A surface Mo atom (bonded to 10 Mo, and to Cl and Si of the adsorbate; 0.1 Å above the adsorbate-free surface's top heavy atom; one of 2 alike) beside intact adsorbed SiCl2 on clean (110) surface of molybdenum (at a coverage of 0.89/nm²) was studied in r²SCAN ΔSCF on r²SCAN+rVV10 geometries (remark: its lab check passed, but had no case like this; at best metastable, as a reacted form is lower), where its core-level Mo 3d5/2 binding energy (from the Fermi level, calibrated to one measured line) equals 227.73 eV, its core-level Mo 3d5/2 binding-energy shift (relative to the substrate's own line) equals -0.16 eV, its initial-state part of the Mo 3d5/2 shift (relative to the substrate's own line) equals -0.04 eV and its final-state (screening) part of the Mo 3d5/2 shift (relative to the substrate's own line) equals -0.12 eV.